Simulation summary

GaAg$_3$ (space group Pm$\bar{3}$m, No. 221) (+0.8% (111) biaxial strain) was studied in PET-OMat-S (machine-learned potential), where its cell volume per atom equals 17.7 Å³/atom.

Within r2SCAN+SOC, GaZnRhIr (space group F$\bar{4}$3m, No. 216) (-3% (110) biaxial strain) is found to have a cell volume per atom of 13.0 Å³/atom.

TlKRb$_2$I$_4$ (space group P2/m, No. 10) (-2.4% [100] uniaxial strain) was studied in PET-MAD-S 1.6 (machine-learned potential), where its cell volume per atom equals 46.9 Å³/atom.

α-CO (space group P213) was studied in PET-OMat-S+D3(BJ) (machine-learned potential), where its cell volume per atom equals 21.0 Å³/atom.

Within PBEsol, AlIn$_4$PAs$_4$ (space group Imm2, No. 44) (+1% [100] uniaxial strain) is found to have a cell volume per atom of 26.6 Å³/atom.

Cs$_3$FrBr$_4$Cl$_4$ (space group Amm2, No. 38) was studied in r2SCAN, where its cell volume per atom equals 42.5 Å³/atom.

Within r2SCAN, Be3SnS2Te2 (space group P3m1) (at 6 GPa) is found to have a cell volume per atom of 19.0 Å³/atom.

Within LDA, NaIF$_2$ (space group P6$_3$/mmc, No. 194) is found to have a cell volume per atom of 19.0 Å³/atom.